## amorphous SiO<sub>2</sub> with 4.1×10¹⁴ OH/cm², tris(methylcyclopentadienyl)yttrium adsorbed on a full inhibitor layer of (dimethylamino)trimethylsilane (bound by SiMe3(NMe2) + H* → SiC3H9* + C2H7N; 2.8 per nm²), less one molecule per cell,, surface cell area 1.45 nm²
transition-state theory on rev-vdW-DF2//r2SCAN+rVV10 results
remark: not checked against measurements; one patch of a glass that a learned potential made; the slab has a lower form; with estimated vibrations
Arrhenius activation energy of molecular desorption (250 °C): 0.75 eV
log10 of the rate constant of molecular desorption in s⁻¹ (150 °C): 9.3
log10 of the rate constant of molecular desorption in s⁻¹ (250 °C): 11.0
log10 of the rate constant of molecular desorption in s⁻¹ (350 °C): 12.2

## Si(100)-(2×1), with one H on each dimer atom, carrying the product of Si-H* + MoCp2H2 → Si-MoH2(C5H5)* + CpH, H2 adsorbed, surface cell area 1.18 nm²
r2SCAN+rVV10 results
remark: not checked against measurements; the precursor's own reaction is doubtful
molecular adsorption energy (negative if bound): -0.03 eV

## clean Cu(111), reaction [C8H17O3P]H* + Hf(NMe2)4 → [C8H17O3P]Hf(NMe2)3* + HNMe2 (Hf(NMe2)4 = tetrakis(dimethylamido)hafnium) at a full inhibitor layer of octylphosphonic acid (bound by OctPO3H2 → PC8H18O3* + ½ H2; 5.4 per nm²), 1.48 nm² periodic slab, gas held at 10 Pa
transition-state theory on rev-vdW-DF2//r2SCAN+rVV10 results
remark: not checked against measurements; from a constrained structure, not a true saddle; with estimated vibrations
log10 of the rate constant of the reaction from the adsorbed state in s⁻¹ (250 °C): -84.0

## bare W(110), reaction Hf(NMe2)4 → C8H23HfN4* + H* (by C-H scission; Hf(NMe2)4 = tetrakis(dimethylamido)hafnium) at a full inhibitor layer of dichlorodimethylsilane (bound by SiMe2Cl2 → SiC2H6* + 2 Cl*; 2.0 per nm²), less one molecule per cell,, 1.48 nm² cell, gas at 10 Pa
transition-state theory on optB88-vdW//r2SCAN+rVV10 results
remark: not checked against measurements; assumes that the H is carried off; with estimated vibrations
log10 of the net rate per site in s⁻¹, ignoring competing reactions (150 °C): 3.1
log10 of the net rate per site in s⁻¹, ignoring competing reactions (250 °C): 1.2
log10 of the net rate per site in s⁻¹, ignoring competing reactions (350 °C): 0.0

## Si0.5Ge0.5(100)-(2×1), with one H on each dimer atom, reaction MoCl5 → MoCl4* + Cl* (opening one of the surface's Si-Ge bonds), 1.22 nm² cell
HSE06-D3(BJ)//r2SCAN+rVV10 results
remark: r2SCAN+rVV10 missed its lab check on barriers; a higher saddle may lie on the way; its electronic state is in doubt; one random arrangement of the alloy; other bonds change too
activation barrier (from the adsorbed state): 0.73 eV
transition-state energy (relative to the separated reactants): -0.34 eV

## chlorinated monoclinic HfO2(-111), with 2.3 terminal Cl and 6.9 bridging Cl per nm², reaction Cl* + MoO2Cl2 → MoO2Cl3* (bound by one of its O in the place of that Cl), 1.31 nm² cell, gas at 10 Pa
transition-state theory on r2SCAN+rVV10 results
remark: this method missed its lab check on sticking probabilities; includes the strain of a crowded layer
Arrhenius activation energy of the reaction from the adsorbed state (250 °C): 0.61 eV
log10 of the prefactor of the reaction from the adsorbed state in s⁻¹ (250 °C): 11.4
log10 of the rate constant of the reaction from the adsorbed state in s⁻¹ (250 °C): 5.6
log10 of the reverse rate constant in s⁻¹ (250 °C): 6.6
log10 of the forward rate per site in s⁻¹, ignoring the reverse reaction (250 °C): -3.2

## bare Ru(0001), H2 adsorbed on a full inhibitor layer of isopropanol (bound by iPrOH → C3H7O* + ½ H2; 3.8 per nm²), 1.57 nm² cell
r2SCAN+rVV10 results
remark: the adsorbed molecule has a nearly broken bond
change in the cell's dipole moment on adsorption (positive if its positive end points outward): 0.02 e Å
change in work function on adsorption: -0.04 eV
zero-point correction to the adsorption energy: 0.07 eV
harmonic entropy of adsorption (250 °C, 1 bar): -111 J/(mol K)

## clean TiN (100) facet, reaction [C5H7O2]* + Ru(EtCp)(NC4H4) → EtCp* + [C5H7O2]Ru(NC4H4)* (Ru(EtCp)(NC4H4) = (ethylcyclopentadienyl)(pyrrolyl)ruthenium) at a full inhibitor layer of acetylacetone (enol) (bound by Hacac → C5H7O2* + ½ H2; 3.4 per nm²), surface cell area 1.78 nm²
rev-vdW-DF2//r2SCAN+rVV10 results
remark: not checked against measurements; from a constrained structure, not a true saddle; its electronic state is in doubt
transition-state energy (relative to the separated reactants): 6.57 eV
activation barrier (from the adsorbed state): 7.07 eV

## bare C54-TiSi2(001), reaction Hf(MeCp)2Me2 → Hf(MeCp)2Me* + Me* (Hf(MeCp)2Me2 = dimethylbis(methylcyclopentadienyl)hafnium), 1.57 nm² cell
RPBE//r2SCAN+rVV10 results
remark: not checked against measurements; its electronic state is in doubt; other bonds change too; the slab has a lower form
reaction energy (from the separated reactants to the adsorbed products): 0.39 eV

## amorphous Al<sub>2</sub>O<sub>3</sub> with 7.2 OH per nm² after the reaction O-H* + Ru(EtCp)(NC4H4) → O-Ru(EtCp)* + pyrrole, reaction Ru(EtCp)* + H2 → RuH(EtCp)* + H* (with that H on an atom that held the fragment), 1.11 nm² periodic slab, gas held at 10 Pa
transition-state theory on optB88-vdW//r2SCAN+rVV10 results
remark: not checked against measurements; one patch of a glass that a learned potential made; the precursor's own reaction is doubtful; the reference surface relaxed to a lower form; the slab has a lower form
Arrhenius activation energy of the reaction from the adsorbed state (250 °C): 0.96 eV
log10 of the rate constant of the reaction from the adsorbed state in s⁻¹ (250 °C): 3.9
log10 of the forward rate per site in s⁻¹, ignoring the reverse reaction (250 °C): -6.1

## Mo native oxide, modeled as a-MoO<sub>3</sub> with 4.1 OH/nm², reaction O-[C4H12NSi]* + MoCl5 → O-MoCl4* + [C4H12NSi]Cl at a full inhibitor layer of bis(dimethylamino)dimethylsilane (bound by SiMe2(NMe2)2 + H* → SiC4H12N* + C2H7N; 2.0 per nm²), less one molecule per cell,, 1.46 nm² periodic slab, gas held at 10 Pa
transition-state theory on HSE06-D3(BJ)//r2SCAN+rVV10 results
remark: not checked against measurements; an unconfirmed saddle; one patch of a glass that a learned potential made; with estimated vibrations
log10 of the net rate per site in s⁻¹, ignoring competing reactions (250 °C): -3.6
log10 of the net rate per site in s⁻¹, ignoring competing reactions (400 °C): -2.6
log10 of the net rate per site in s⁻¹, ignoring competing reactions (550 °C): -2.2

## β-Si3N4(0001) with 6.0 OH and 6.0 NH per nm², carrying the product of O-H* + Ru(EtCp)(NC4H4) → O-Ru(EtCp)* + pyrrole, reaction Ru(EtCp)* + H2 → RuH* + EtCpH, 1.50 nm² periodic slab, gas held at 10 Pa
transition-state theory on HSE06-D3(BJ)//r2SCAN+rVV10 results
remark: not checked against measurements; a spin crossing wasn't calculated; other bonds change too; the saddle may be that of another motion; the slab has a lower form; with estimated vibrations
log10 of the net rate per site in s⁻¹, ignoring competing reactions (150 °C): -44.3
log10 of the net rate per site in s⁻¹, ignoring competing reactions (250 °C): -35.3
log10 of the net rate per site in s⁻¹, ignoring competing reactions (350 °C): -29.2
log10 of the net rate per site in s⁻¹, ignoring competing reactions (450 °C): -24.8

## Mo(110) with a (2×1) overlayer of 0.5 ML O in threefold hollow sites, bis(ethylcyclopentadienyl)ruthenium adsorbed, surface cell area 1.12 nm²
transition-state theory on optB88-vdW//r2SCAN+rVV10 results
remark: not checked against measurements
Arrhenius activation energy of molecular desorption (250 °C): 1.08 eV
log10 of the rate constant of molecular desorption in s⁻¹ (150 °C): 4.5
log10 of the rate constant of molecular desorption in s⁻¹ (250 °C): 7.0
log10 of the rate constant of molecular desorption in s⁻¹ (350 °C): 8.6
log10 of the rate constant of molecular desorption in s⁻¹ (450 °C): 9.8

## disordered RuO2 layer on Ru(0001), with 3.8 OH per nm² (a model of ruthenium's native oxide), reaction C4H9S* + H2 → BuSH + H* at a full inhibitor layer of butanethiol (bound by BuSH + OH* → C4H9S* + H2O; 3.8 per nm²), 1.57 nm² cell
r2SCAN+rVV10 results
remark: a structure isn't fully relaxed; its electronic state is in doubt; one patch of a glass that a learned potential made
Bader charge of the reacting S atom at the transition state: -0.17 e